Simulation summary

When the initial uptake of (1-ethyl-1,4-cyclohexadiene)(ethylbenzene)ruthenium after the inhibitor trimethoxy(propyl)silane (100 Pa; a full layer wherever it stays) on clean Ru(0001) surface versus an a-SiO₂ surface with 4.1 OH groups per nm² (precursor pressure of 10 Pa) is calculated with transition-state theory on rev-vdW-DF2//r2SCAN+rVV10 (no better than guessing on published processes) (remark: this method missed its lab check on sticking probabilities; first steps on ideal surfaces, not a film's selectivity; one patch of a glass that a learned potential made; the limits are for a further step that takes 1 s or no time; the reference surface relaxed to a lower form; the slab has a lower form; this approach missed its lab check on selectivity; uptake on Ru(0001) is rough; uptake on SiO2 is rough), the minimum log10 ratio of the uptake rate on Ru(0001) to that on SiO₂ at 150 °C is -28.9, the minimum log10 ratio of the uptake rate on Ru(0001) to that on SiO₂ at 250 °C is -23.0, the minimum log10 ratio of the uptake rate on Ru(0001) to that on SiO₂ at 350 °C is -19.0, the upper limit of log10 of the uptake rate on Ru(0001) over that on SiO₂ at 150 °C is -22.7, the upper limit of log10 of the uptake rate on Ru(0001) over that on SiO₂ at 250 °C is -15.2 and the upper limit of log10 of the uptake rate on Ru(0001) over that on SiO₂ at 350 °C is -11.8.